According to revPBE, Pt substituting for Ag in Ag in C2/m (3.7% Pt) (remark: doubtful: the k-mesh, or the interpolation on it, may be too coarse) has a near-Fermi-level density of states (DOS, window half-width ≈ 0.4 eV) of 0.264 states/eV per atom.